Simulation summary

A gain peak (mostly the antisymmetric deformation of CH3 bonded to Si) in the infrared difference spectrum (after less before, reacting groups only, field normal to the surface, 20 cm-1 line width) of the step O-H* + SiMe3(NEt2) → O-SiMe2(NEt2)* + CH4 on α-cristobalite SiO₂(101) slab bearing 4.9 single silanols (≡Si-OH) per square nanometer of surface (1.6 nm² cell) was studied in r²SCAN+rVV10 (remark: not checked against measurements; the product may have lower forms), where its infrared intensity gained (per cell, as that of one line of the same height) equals 6.5 km/mol.